First-principles data

crystal & space group & system & method & ΔE_f [eV] \\
\hline
K2Ni2Si2O7 & P63/mcm & neutral O vacancy, O-rich & r2SCAN+U & 6.09 \\